## B3 ZnO, temperature: 700
Boltzmann equation in r²SCAN results
average frequency-normalised phonon linewidth at 700 K (Boltzmann transport, r2SCAN): 2.32 %